Simulation summary

According to hybrid DFT (HSE06), WFe2Ba3O9 (space group P6_3mc) has a calculated electronic band gap of 3.6 eV.
According to hybrid DFT (HSE06), paralaurionite (lead chloride hydroxide) has a calculated electronic band gap of 3.8 eV.
At the hybrid DFT (HSE06) level, Fe2Sr2LiN3 (space group C2/c) shows a calculated electronic band gap of 1.4 eV.
According to DFT (r2SCAN), TaAlBiO6 (space group P312) has a calculated electronic band gap of 0.0 eV.
According to hybrid DFT (HSE06), TaCsSBr4 (space group C2) has a calculated electronic band gap of 3.1 eV.
At the DFT (r2SCAN) level, Au6ZrSc5 (space group Immm) shows a calculated electronic band gap of 0.0 eV.
According to DFT (r2SCAN), Zn2La3Ge3 (space group Cmcm) has a calculated electronic band gap of 0.0 eV.
According to DFT (r2SCAN), BiCrPoO6 (space group P-31c) has a calculated electronic band gap of 0.5 eV.
According to r2SCAN+U+rVV10, GaMnICl4 (space group C2/m) has a calculated electronic band gap of 3.0 eV.
At the hybrid DFT (HSE06) level, IrUS4 (space group P2/m) shows a calculated electronic band gap of 1.9 eV.
At the hybrid DFT (HSE06) level, ScTe3 (space group P2_1/m) shows a calculated electronic band gap of 0.0 eV.
According to DFT (r2SCAN), Ru2La5 (space group C2/c) has a calculated electronic band gap of 0.0 eV.
According to DFT (r2SCAN), Al4Ag3MgSr2 (space group P-4m2) has a calculated electronic band gap of 0.0 eV.
At the hybrid DFT (HSE06) level, NbNpBaO6 (space group P-31c) shows a calculated electronic band gap of 2.9 eV.
At the hybrid DFT (HSE06) level, Cu6LuO8 (space group Fm-3m) shows a calculated electronic band gap of 0.0 eV.
According to r2SCAN+rVV10, YbTl3Cl6 (space group P2_1/c) has a calculated electronic band gap of 0.3 eV.
At the hybrid DFT (HSE06) level, TiAl2BaO6 (space group C2/c) shows a calculated electronic band gap of 5.8 eV.
At the hybrid DFT (HSE06) level, SnCrCdS4 (space group Imma) shows a calculated electronic band gap of 0.0 eV.
According to DFT (r2SCAN), Pt2Zr2Ca (space group I4/mmm) has a calculated electronic band gap of 0.0 eV.
According to hybrid DFT (HSE06), UPbF6 (space group Cmme) has a calculated electronic band gap of 3.4 eV.
According to hybrid DFT (HSE06), Cs2AgCrS4 (space group Fddd) has a calculated electronic band gap of 0.9 eV.
According to DFT (r2SCAN), TiYGe3 (space group P6_3/mmc) has a calculated electronic band gap of 0.0 eV.
At the hybrid DFT (HSE06) level, PbInRh3S2 (space group R-3m) shows a calculated electronic band gap of 0.0 eV.
According to hybrid DFT (HSE06), UPd2P2 (space group P-3m1) has a calculated electronic band gap of 0.0 eV.
At the hybrid DFT (HSE06) level, Ca2SnSe4 (space group Pbam) shows a calculated electronic band gap of 0.8 eV.
At the hybrid DFT (HSE06) level, In3AgTe4 (space group P-4m2) shows a calculated electronic band gap of 0.5 eV.
At the DFT (r2SCAN) level, Pb3Zr5Se (space group P6_3/mcm) shows a calculated electronic band gap of 0.0 eV.
At the hybrid DFT (HSE06) level, Rh6Mg5Si (space group Cmmm) shows a calculated electronic band gap of 0.0 eV.
According to DFT (r2SCAN), AgRh2B (space group P-3m1) has a calculated electronic band gap of 0.0 eV.
According to DFT (r2SCAN), Sr2AlOsO6 (space group Fm-3m) has a calculated electronic band gap of 0.5 eV.
According to r2SCAN+rVV10, tin sesquiselenide (space group R-3m) has a calculated electronic band gap of 0.0 eV.
According to hybrid DFT (HSE06), K3ErY2Se6 (space group C2/m) (remark: 4f levels left out) has a calculated electronic band gap of 2.8 eV.